Computed values

Formula; Space group; Case; Method; Remark; Result
CaB4S7; Pmn21; Li on Ca's site; HSE06; further charges may be stable; "acceptor ionization energy (0/1-) 0.39 eV; (0/1-) thermodynamic transition level below the conduction band edge 3.38 eV"
orthorhombic Ca3AsN; -; O at the N position; r2SCAN with HSE06 band edges; further charges may be stable; "(1+/0) thermodynamic transition level above the valence band edge 1.69 eV; donor ionization energy (1+/0) 0.01 eV"
high-temperature yttrium(III) borohydride; -; missing H atom; HSE06; -; "(1+/0) thermodynamic transition level above the valence band edge 4.06 eV; donor ionization energy (1+/0) 1.83 eV; acceptor ionization energy (0/1-) 5.35 eV; (0/1-) thermodynamic transition level below the conduction band edge 0.54 eV"
α-stannous oxide; P4/nmm, No. 129; interstitial Cu; HSE06; -; "(1+/0) thermodynamic transition level above the valence band edge 0.30 eV; donor ionization energy (1+/0) 0.01 eV"
monoclinic BaTe4O9; C2/c, No. 15; Te self-interstitial; r2SCAN with HSE06 band edges; further charges may be stable; "(0/2-) thermodynamic transition level above the valence band edge 2.78 eV; (0/2-) thermodynamic transition level below the conduction band edge 1.52 eV; (2-/4-) thermodynamic transition level above the valence band edge 3.56 eV; (2-/4-) thermodynamic transition level below the conduction band edge 0.74 eV"
cubic diamond (carbon); -; S–S defect pair (S_C–S_C); r2SCAN; S_C–S_C(+3) may not be converged; (3+/2+) thermodynamic transition level above the valence band edge -0.16 eV
SrB2O4; Pbcn; N on O's site, site 8d at 0.21 0.35 0.15; r2SCAN with HSE06 band edges; -; "(1+/0) thermodynamic transition level above the valence band edge 0.74 eV; donor ionization energy (1+/0) 6.09 eV; acceptor ionization energy (0/1-) 3.00 eV; (0/1-) thermodynamic transition level below the conduction band edge 3.83 eV"
A-lanthanum(III) oxide; -; Sr–Y defect pair (Sr_La–Y_La); HSE06; -; "acceptor ionization energy (0/1-) 0.66 eV; (0/1-) thermodynamic transition level below the conduction band edge 4.65 eV"
zircon (ZrSiO4); -; N–N defect pair (N_O–N_O); HSE06; the host may rearrange around N_O–N_O(+3); "(3+/1+) thermodynamic transition level above the valence band edge 1.88 eV; (3+/1+) thermodynamic transition level below the conduction band edge 4.57 eV"
tetragonal Ga2TeSe4; I4/m, No. 87; Br at the Se position; DD-RSH-CAM; -; "(1+/1-) thermodynamic transition level above the valence band edge 1.59 eV; (1+/1-) thermodynamic transition level below the conduction band edge 0.70 eV"
rhombohedral magnesium sulphide; R3m, No. 160; P at the S position, site 3a at 0 0 0.31; r2SCAN with HSE06 band edges; -; "(3+/2+) thermodynamic transition level above the valence band edge 0.43 eV; (3+/2+) thermodynamic transition level below the conduction band edge 4.10 eV; (2+/1+) thermodynamic transition level above the valence band edge 0.88 eV; (2+/1+) thermodynamic transition level below the conduction band edge 3.65 eV; (1+/0) thermodynamic transition level above the valence band edge 1.20 eV; donor ionization energy (1+/0) 3.33 eV"
tetragonal Cu2MgTiS4; I-42m, No. 121; F at the S position; r2SCAN with HSE06 band edges; further charges may be stable; "(1+/0) thermodynamic transition level above the valence band edge 1.57 eV; donor ionization energy (1+/0) 0.38 eV"
Y3GaS6; Cmc21; Ga on S's site, site 4a at 0 0.46 0.77; r2SCAN with HSE06 band edges; further charges may be stable; "(3+/2+) thermodynamic transition level above the valence band edge 1.38 eV; (3+/2+) thermodynamic transition level below the conduction band edge 1.72 eV; (2+/1+) thermodynamic transition level above the valence band edge 1.54 eV; (2+/1+) thermodynamic transition level below the conduction band edge 1.55 eV; (1+/0) thermodynamic transition level above the valence band edge 2.05 eV; donor ionization energy (1+/0) 1.05 eV"
olivine-type Mg2GeS4; -; Li at the Mg position, site 4c at 0.23 0.25 0.5; HSE06; -; "(1+/1-) thermodynamic transition level above the valence band edge 0.76 eV; (1+/1-) thermodynamic transition level below the conduction band edge 2.74 eV"
GaAl4P5; Imm2; interstitial P; HSE06; further charges may be stable; "(1+/1-) thermodynamic transition level above the valence band edge 1.32 eV; (1+/1-) thermodynamic transition level below the conduction band edge 0.96 eV"
rhombohedral CdIn4P4Se; R3m, No. 160; O at the P position, site 3a at 0 0 0.05; HSE06; -; "(1+/0) thermodynamic transition level above the valence band edge 1.25 eV; donor ionization energy (1+/0) 0.00 eV"
Y4Ti3GeO14; R-3m; Ge vacancy; r2SCAN with HSE06 band edges; -; "(1+/0) thermodynamic transition level above the valence band edge 1.61 eV; donor ionization energy (1+/0) 2.88 eV; (0/4-) thermodynamic transition level above the valence band edge 1.70 eV; (0/4-) thermodynamic transition level below the conduction band edge 2.79 eV"
InGa3As4; P-43m; As vacancy; DD-RSH-CAM; -; "(1+/0) thermodynamic transition level above the valence band edge 0.77 eV; donor ionization energy (1+/0) 0.37 eV; acceptor ionization energy (0/1-) 0.82 eV; (0/1-) thermodynamic transition level below the conduction band edge 0.32 eV"
monoclinic NaCaSiO3(OH); P21, No. 4; missing O atom, site 2a at 0.29 0.69 0.29; HSE06; further charges may be stable; "(2+/0) thermodynamic transition level above the valence band edge 2.26 eV; (2+/0) thermodynamic transition level below the conduction band edge 4.03 eV"
gallium(III) phosphide; -; Cd–H defect pair (Cd_Ga–H_i); HSE06; -; "(0/2-) thermodynamic transition level above the valence band edge 1.95 eV; (0/2-) thermodynamic transition level below the conduction band edge 0.29 eV"
rhombohedral In2(CN2)3; R-3c, No. 167; antisite N on the In sublattice; HSE06; -; "(2+/0) thermodynamic transition level above the valence band edge 0.35 eV; (2+/0) thermodynamic transition level below the conduction band edge 3.01 eV; acceptor ionization energy (0/1-) 2.00 eV; (0/1-) thermodynamic transition level below the conduction band edge 1.37 eV; (1-/2-) thermodynamic transition level above the valence band edge 2.97 eV; (1-/2-) thermodynamic transition level below the conduction band edge 0.40 eV"
trigonal LN; -; La at the Li position; HSE06; further charges may be stable; "(3+/2+) thermodynamic transition level above the valence band edge 0.70 eV; (3+/2+) thermodynamic transition level below the conduction band edge 4.42 eV; (2+/1+) thermodynamic transition level above the valence band edge 4.28 eV; (2+/1+) thermodynamic transition level below the conduction band edge 0.84 eV"
tetragonal AgCuCdSnSe4; I-4, No. 82; F at the Se position; r2SCAN+rVV10 with HSE06 band edges; further charges may be stable; "(1+/1-) thermodynamic transition level above the valence band edge 0.55 eV; (1+/1-) thermodynamic transition level below the conduction band edge 0.06 eV"
gallium(III) nitride; -; Mn–S defect pair (Mn_Ga–S_N); r2SCAN; -; "(2+/1+) thermodynamic transition level above the valence band edge 0.24 eV; (1+/0) thermodynamic transition level above the valence band edge 1.02 eV"
La2Pd2O5; P42/m; interstitial H; HSE06; -; "(1+/0) thermodynamic transition level above the valence band edge 2.35 eV; donor ionization energy (1+/0) 0.52 eV; acceptor ionization energy (0/1-) 2.42 eV; (0/1-) thermodynamic transition level below the conduction band edge 0.46 eV"
half-Heusler NbRuSb; F-43m; Te on Sb's site; DD-RSH-CAM; further charges may be stable; "(1+/0) thermodynamic transition level above the valence band edge 0.82 eV; donor ionization energy (1+/0) 0.00 eV"
orthorhombic Cu2CdSiTe2Se2; Fmm2, No. 42; F at the Se position; HSE06; -; "(1+/0) thermodynamic transition level above the valence band edge 1.17 eV; donor ionization energy (1+/0) 0.01 eV"
monoclinic trilithium borate; P21/c, No. 14; Co at the Li position, site 4e at 0.01 0.23 0.48; HSE06; -; "(2+/1+) thermodynamic transition level above the valence band edge 0.23 eV; (2+/1+) thermodynamic transition level below the conduction band edge 7.04 eV; (1+/0) thermodynamic transition level above the valence band edge 3.99 eV; donor ionization energy (1+/0) 3.28 eV; acceptor ionization energy (0/1-) 5.88 eV; (0/1-) thermodynamic transition level below the conduction band edge 1.39 eV"
Ca2ZrTiSi2O10; P-1; F on O's site, site 2i at 0.39 0.24 0.57; r2SCAN with HSE06 band edges; further charges may be stable; "(1+/0) thermodynamic transition level above the valence band edge 3.80 eV; donor ionization energy (1+/0) 1.22 eV"
K3Na2SnP3; Cmce; Na on Sn's site; DD-RSH-CAM; -; "(1-/2-) thermodynamic transition level above the valence band edge 1.51 eV; (1-/2-) thermodynamic transition level below the conduction band edge 0.75 eV; (2-/3-) thermodynamic transition level above the valence band edge 1.87 eV; (2-/3-) thermodynamic transition level below the conduction band edge 0.39 eV"
orthorhombic LaCuHf2N4; Cmcm, No. 63; Mg at the La position; r2SCAN with HSE06 band edges; further charges may be stable; "acceptor ionization energy (0/1-) 0.08 eV; (0/1-) thermodynamic transition level below the conduction band edge 0.92 eV"
Mg2OSe; Pmmn; Tm on Mg's site, site 2a at 0.25 0.25 0.17; r2SCAN with HSE06 band edges; "further charges may be stable; 4f levels left out"; "(1+/0) thermodynamic transition level above the valence band edge 2.95 eV; donor ionization energy (1+/0) 0.62 eV"